DFT-PBEsol predicts that ordered In0.4Ga0.2Al0.4As (11-20) (space group #160) (8.3 Å thin film) has an E_vac − E_CBM of 4.1 eV. MACE-MPA-0 (machine-learned potential) gives a (100) slab of vanadium cobalt silicide (VCoSi) (space group #62) (8.9 Å thin film) a surface energy of 2.9 J/m². vdW-DF-cx predicts that zirconium replacing lanthanum (Zr_{La}) in lanthanum boride (LaB6) (space group #221) (site fraction 1/4) has a DOS near EF (about ±0.4 eV) of 0.145 states/eV per atom. DFT-PBEsol gives Ti2InN3 (space group P-3m1) a V/N of 10 A^3/atom. DFT-PBE predicts that a (11-20) slab of magnesium scandium aluminum oxide (MgScAlO4) (space group #160) (8.2 Å thin film) has an E_vac − E_CBM of 2.0 eV. DFT (LDA) predicts that Pb2Al3GaO8 (space group P1) (remark: doubtful) has a hole effective mass mh* harmonically averaged over directions of 1.387 m₀. PET-OMat-S (machine-learned potential) gives Cd3ZnS2Se2 (space group R3m) an E_f of -0.6 eV atom⁻¹. SCAN gives Ag4SeTe (space group Pc) (remark: doubtful: it includes the strain energy of another functional's geometry) an E_f of -0.1 eV atom⁻¹.